{"formula": "bare α-Al2O3(0001)", "case": "recoil ejection of O from the surface, kick 50° from the outward normal at a random open azimuth to the O atom, which has 3 O-Al bonds to the surface and lies 0.14 Å below the highest atom, 1.37 nm² cell at 0 K", "xc": "r2SCAN molecular dynamics", "remark": "not checked against measurements", "minimum recoil energy for ejection [eV]": 14.4, "ratio of threshold recoil energy to frozen-atom removal energy": 1.53}
{"formula": "reaction Zr(Cp)* + H* → Zr* + CpH* on Al-terminated D023-ZrAl3(110)", "xc": "harmonic transition-state theory on rev-vdW-DF2", "remark": "this method missed its lab check on barriers; a lower minimum lies just before the saddle; only an estimate, as no saddle converged", "log10 of the forward rate constant in s⁻¹ at 200 °C, per site at unit coverages": -25.0, "log10 of the forward rate constant in s⁻¹ at 300 °C, per site at unit coverages": -18.3, "log10 of the forward rate constant in s⁻¹ at 400 °C, per site at unit coverages": -13.7}
{"formula": "AlIr", "sg": "Pm3̄m, No. 221", "case": "randomly distributed N interstitials, 2.8 per 100 lattice sites, begun on the site that a DFT search chose", "xc": "LDA on PBEsol geometries", "remark": "the interstitials may not be on their most stable site; many interstitials left their starting site", "per-interstitial energy change for a start instead from the site picked by a machine-learned interatomic potential [eV]": 0.03}
{"formula": "O vacancy in the interfacial region between an amorphous Al₂O₃ film and the ZnO(112̄0) substrate", "case": "1.7 Å into the amorphous Al2O3 from interface 1, at a site bonded to 3 Al, Fermi level at the VBM of ZnO, against O2 molecules", "xc": "HSE06", "remark": "one site in one model; not checked against measurements", "defect formation energy in charge state +1 [eV]": 3.34, "defect formation energy in charge state 0 [eV]": 6.11}
{"formula": "α-cristobalite SiO2(101) with 4.9 single silanols per nm²", "case": "band of the O-H stretch of hydrogen-bonded OH bonded to Ge (the higher in wavenumber of 2 such; one mode per cell) at the reacting site before the step Ge-O-H* + Hf(NMe2)4 → Ge-O-Hf(NMe2)3* + HNMe2 (earlier: GeCl4 binds at O-H and loses Cl as HCl, then H2O replaces the grafted group's Cl with OH, releasing HCl (three times)), 1.6 nm² cell", "xc": "r2SCAN+rVV10", "remark": "not checked against measurements", "per-cell infrared absorption intensity for light polarized normal to the surface [km/mol]": 100}
{"formula": "the reaction CF3C(O)CCO* → CC(CF3)O* + CO* on Rh(100)", "xc": "rev-vdW-DF2", "remark": "this method missed its lab check", "activation energy from the adsorbed reactant [eV]": 0.54}
{"formula": "fluorinated (111)-oriented bixbyite Y₂O₃ surface with 3.1 × 10¹⁴ bridging F atoms/cm²", "case": "etch step *YF2 + *O + HF(g) + HF(g) → *YF2-F + *O-H + HF(g) (HF splitting its H-F bond over YF2 and O, with a second HF as the proton's relay), 1.94 nm² cell", "xc": "RPBE//r2SCAN+rVV10", "remark": "not checked against measurements", "net energy change from isolated reactants to isolated products [eV]": -1.13, "ΔE_rxn (separated reactants → separated products, best site found) [eV]": -1.11}
{"formula": "amorphous SiO2 on amorphous InGaZnO4", "case": "O atom (bonded to 2 In at 2.07 to 2.11 Å and 1 W at 2.22 Å; bonded to the added W; 6.0 Å into the amorphous InGaZnO4 from the other interface) at W on Ga's site with added H (charge +4; 6.8 Å into the amorphous InGaZnO4 from the interface) in a stack", "xc": "HSE06 ΔSCF", "remark": "atoms' shifts narrowly missed their lab check; one small model of the interface; includes a wider rearrangement of the stack; an unsure alignment", "O 1s chemical shift from the average binding energy in the bulk-like region of the amorphous InGaZnO₄ in the absence of the defect [eV]": 0.78}
{"formula": "homogeneous gas reaction in which Mo(CH₂CHCH₂)₄ and BH₃ swap ligands to yield MoH(CH₂CHCH₂)₃ and BH₂CH₂CHCH₂", "xc": "ωB97X-D3(BJ)", "r(Mo–C) of the reacting bond in the first reactant [Å]": 2.29, "MBO of the reacting Mo–C bond in reactant 1": 1.93, "Mo partial charge in the first reactant (Hirshfeld scheme) [e]": 0.48, "B–H interatomic distance for the bond undergoing reaction in the second reactant [Å]": 1.20, "MBO(B–H) for the reacting bond in the second reactant": 0.98, "Hirshfeld charge on B in the second reactant [e]": 0.18}
{"formula": "homogeneous gas reaction in which SiH(CH₃)₃ and GeH₄ swap ligands to yield SiH₂(CH₃)₂ and GeH₃CH₃", "xc": "transition-state theory with Eckart tunneling on PW6B95-D3(BJ)//ωB97X-D3(BJ)", "remark": "not checked against measurements", "log10 of the high-pressure-limit rate constant (cm³ molecule⁻¹ s⁻¹) at 100 °C": -57.8, "log10 of the high-pressure-limit rate constant (cm³ molecule⁻¹ s⁻¹) at 200 °C": -48.4, "log10 of the high-pressure-limit rate constant (cm³ molecule⁻¹ s⁻¹) at 300 °C": -42.3, "log10 of the high-pressure-limit rate constant (cm³ molecule⁻¹ s⁻¹) at 400 °C": -37.9}
{"formula": "IrSi", "sg": "Pnma, No. 62", "case": "vacancy-mediated Au diffusion, on Si's site, paired with a vacancy of Si, axes b < a < c", "xc": "r2SCAN", "QTAIM charge of Au in the ground-state configuration [e]": -0.27, "magnetic moment of the gold atom in the minimum-energy configuration [μ_B]": 0, "defect-induced volume change upon relaxation, lowest-energy state [Å^3]": 3.1, "closest Au-Si contact in the lowest-energy structure [Å]": 2.59, "closest Au-Ir contact in the lowest-energy structure [Å]": 2.63}
{"formula": "homogeneous gas reaction in which HfH₃I and AlH₃ swap ligands to yield HfH₄ and AlH₂I", "xc": "ωB97X-D3(BJ)", "length of the newly formed Hf–H bond in the first product [Å]": 1.85, "Hf-H Mayer BO (bond formed, product 1)": 0.96, "q_Hf (Hirshfeld, product 1) [e]": 0.76, "Al–I internuclear separation for the new bond in the second-listed product [Å]": 2.45, "Mayer bond order of the new Al-I bond in the second product": 1.20, "Hirshfeld charge on Al in the second product [e]": 0.46}
{"formula": "gaseous MoO2(Me-amd)", "case": "name: (N,N'-dimethylacetamidinato)dioxomolybdenum", "xc": "G0W0@ωB97X-D3(BJ)//ωB97X-D3(BJ)", "remark": "not checked against measurements", "vertical ionization energy from occupied level 19 (counted from the HOMO, degenerate levels as one) [eV]": 18.3, "vertical ionization energy from occupied level 20 (counted from the HOMO, degenerate levels as one) [eV]": 22.1, "vertical ionization energy from occupied level 21 (counted from the HOMO, degenerate levels as one) [eV]": 23.9, "vertical ionization energy from occupied level 22 (counted from the HOMO, degenerate levels as one) [eV]": 24.7, "vertical ionization energy from occupied level 23 (counted from the HOMO, degenerate levels as one) [eV]": 26.3, "vertical ionization energy from occupied level 24 (counted from the HOMO, degenerate levels as one) [eV]": 27.0}
{"formula": "Si-I", "case": "vacancy–Li defect pair (V_{Si}–Liᵢ), charge +1, spin 1, about C3v symmetry, nucleus: Si with 4 Si at 2.35 to 2.39 Å, 6.68 Å from the atom with the most spin, mean of 3 alike", "xc": "r2SCAN on HSE06 geometries", "remark": "the isotropic part lacks core polarization", "isotropic HFCC of ²⁹Si [MHz]": 2.33, "anisotropic ²⁹Si hyperfine constant b (A∥ = a + 2b) [MHz]": 0.88}
{"formula": "SiO₂/Si₀.₅Ge₀.₅(001) stack with the Si₀.₅Ge₀.₅ coherently strained to silicon", "case": "O atom (bonded to 2 Si at 1.61 to 1.67 Å with an angle of 131°; 3.1 Å from the defect's centre; 1.5 Å into the amorphous SiO2 from the interface) at a Si dangling bond (backed by two Si and one Ge, a centre of the Pb family) (charge -1; 0.7 Å into the Si0.5Ge0.5 from the interface) in a stack", "xc": "r2SCAN ΔSCF on HSE06 geometries", "remark": "atoms' shifts narrowly missed their lab check; one small model of the interface; the alloy is an ordered stand-in", "O 1s chemical shift from the average binding energy in the bulk-like region of the amorphous SiO₂ in the absence of the defect [eV]": -1.50}
{"formula": "rock salt GaN with Zn on 16.7% of the cation sites and Sn on 16.7% of the cation sites", "case": "stress-free, one quasi-random Ga32Zn8Sn8N48 cell", "xc": "HSE06 on r2SCAN+rVV10 geometries", "remark": "the same calculation in r2SCAN+rVV10 missed its lab check", "E − Ewz [meV per formula unit]": 756.0}
{"formula": "Y on Zr's site in amorphous ZrB2", "case": "mean over sites", "xc": "RPBE on r2SCAN geometries", "remark": "not checked against measurements; a learned potential made the glass; sites were chosen for an easy hop of the host's atom", "binding energy to a neighboring Zr vacancy (positive = attractive) [eV]": 0.15, "vacancy exchange barrier with a neighboring Zr vacancy [eV]": 0.95, "ΔEa vs Zr self-diffusion, vacancy hop (barrier difference − binding) [eV]": -0.67}
{"formula": "the reaction Co(acac)2(g) → Co(s) + 3 C2H4(g) + 4 CO(g) + H2(g)", "case": "acac: acetylacetonate", "xc": "optB88-vdW//rev-vdW-DF2", "remark": "this method missed its lab check, putting depositions too far uphill", "ΔEel for the reaction [eV]": 6.52, "ΔrG at 200 °C, pi = 1 bar for every gas [eV]": 0.59, "ΔrG at 300 °C, pi = 1 bar for every gas [eV]": -0.49, "ΔrG at 400 °C, pi = 1 bar for every gas [eV]": -1.56}
{"formula": "zinc-blende GaP", "sg": "F-43m", "case": "interstitial P, net spin 1 μB at charge 0 and 0 μB at charge -1", "xc": "HISS", "remark": "such barriers missed their lab check, and real ones can be far lower", "Eb (Marcus), hole capture, q = -1 [eV]": 0.88}
{"formula": "dissociation of adsorbed MoO₂I₂ into adsorbed MoO₂I and I on Mo/Si-terminated tetragonal MoSi₂(110)", "xc": "optB88-vdW//rev-vdW-DF2", "remark": "this method puts whole depositions too far uphill", "reaction energy E_rxn, non-interacting separate adsorbates [eV]": 0.07}
{"formula": "monoclinic HfO₂", "case": "S–vacancy defect pair (S_{O}–V_{O}), charge +1, spin 1/2, on the O site with 3 Hf at a mean 2.08 Å and the O site with 3 Hf at a mean 2.08 Å, about C1 symmetry, nucleus: Hf with 5 O at 2.07 to 2.16 Å and 1 S at 2.37 Å, 3.56 Å from the atom with the most spin", "xc": "DD-PBE0 on HSE06 geometries", "remark": "hardly checked against measurements for such a metal; the orbital term is left out, and may be large; the isotropic part lacks core polarization", "Hf-177 isotropic HFCC [MHz]": 8.59, "axial part (A∥ − A_iso)/2 of the ¹⁷⁷Hf hyperfine tensor [MHz]": 5.01}
{"formula": "indium gallium oxide (amorphous, 1 In per 5 Ga)", "case": "Ga atom (bonded to 4 O; to 5 O without the defect; 3.10 Å from the defect) at interstitial H (charge -1; as a hydroxyl; nearest metals Ga at 2.3 Å, Ga at 2.6 Å, In at 2.7 Å, Ga at 2.8 Å and Ga at 3.1 Å)", "xc": "r2SCAN", "remark": "not checked against measurements; a learned potential made the glass; metals trap two of the electrons, and in HSE06 such forms are almost never as stable as charge +1; without the cell's charged background, about 0.2 eV higher per unit of positive charge; with the core hole its sign may differ", "initial-state Ga 1s core-level binding energy shift relative to the Ga average in the defect-free film [eV]": 0.06, "initial-state Ga 1s core-level binding energy shift relative to the same atom in the defect-free structure [eV]": -0.25}
{"formula": "zb-AlN with 8.33% As on the anion sublattice", "case": "stress-free, Al48N44As4 cell", "xc": "r2SCAN+rVV10", "remark": "not checked against measurements", "E − Ewz [meV per formula unit]": 44.3}
{"formula": "aqueous [Y(C6H4O2)(OH)(H2O)5]", "case": "dodecahedral, singlet, ligand bound by 2 phenolic O; ligand, in any protonation state: catecholate", "xc": "ωB97M-V/SMD//B3LYP-D4 with no outer waters", "Y charge in Knizia's intrinsic atomic orbital scheme [e]": 1.35, "ligand IAO charge, catecholate [e]": -1.37, "hydroxide ligand IAO charge [e]": -0.59, "mean IAO partial charge on the H₂O ligands [e]": 0.12, "IAO charge on the most positive H [e]": 0.429}